LaZnSi (P-6m2) was studied in RPA@r2SCAN (remark: doubtful: it includes the strain energy of another functional's geometry), where its formation energy equals -0.6 eV per atom.
Within LAK, PtIr<sub>3</sub>Al<sub>4</sub> (Im-3m) (remark: doubtful: it includes the strain energy of another functional's geometry) is found to have a formation energy of -1.0 eV per atom.
TiWS2Se2 (P-3m1) was studied in LDA, where its formation energy equals -1.0 eV per atom.
LiBaTeF (P4/nmm) was studied in AM05 (remark: doubtful: it includes the strain energy of another functional's geometry), where its formation energy equals -2.3 eV per atom.
Within PET-OMat-S (machine-learned potential), LiBSe<sub>2</sub> (I-42d) is found to have a formation energy of -0.6 eV per atom.
CdHg<sub>3</sub>Zn<sub>4</sub>Se<sub>8</sub> (P3m1) was studied in MACE-MPA-0 (machine-learned potential), where its formation energy equals -0.5 eV per atom.
ScPb2VO6 (P4/mmm) was studied in LDA (remark: doubtful: it includes the strain energy of another functional's geometry), where its formation energy equals -2.3 eV per atom.
CaBi<sub>2</sub>TiO<sub>6</sub> (R3) was studied in LAK (remark: doubtful: it includes the strain energy of another functional's geometry), where its formation energy equals -2.4 eV per atom.
Ti<sub>3</sub>Pt<sub>2</sub>NiGe<sub>3</sub> (P3m1) was studied in r2SCAN-L, where its formation energy equals -0.8 eV per atom.
Within PBEsol, FeNi<sub>8</sub>Ag<sub>2</sub> (C2/m) is found to have a formation energy of 0.1 eV per atom.
Within mBEEF, ScHf<sub>3</sub>C<sub>2</sub>O<sub>2</sub> (P3m1) is found to have a formation energy of -1.9 eV per atom.
Within MS-PBEl, Cd3Zn5Te8 (R3m) (remark: doubtful: it includes the strain energy of another functional's geometry) is found to have a formation energy of -0.4 eV per atom.
Within r²SCAN, Cd3STe2 (Imm2) is found to have a formation energy of -0.6 eV per atom.
Within WC, Ge<sub>3</sub>Bi<sub>6</sub>SbAs<sub>2</sub> (C2/m) (remark: doubtful: it includes the strain energy of another functional's geometry) is found to have a formation energy of 0.1 eV per atom.
Within LDA, FeCo4Ga3 (P4/mmm) (remark: doubtful: it includes the strain energy of another functional's geometry) is found to have a formation energy of -0.3 eV per atom.
Sc<sub>2</sub>Ta<sub>2</sub>BC<sub>2</sub> (P1) was studied in r²SCAN, where its formation energy equals -0.6 eV per atom.